1. Lu$_{3}$MgO (space group Pm$\bar{3}$m): PET-OMAD-S (machine-learned potential) B$_{0}$ 76 GPa
2. IrRhBaSi$_{2}$ (space group I$\bar{4}$m2): r2SCAN ΔE$_{f}$ -0.93 eV/atom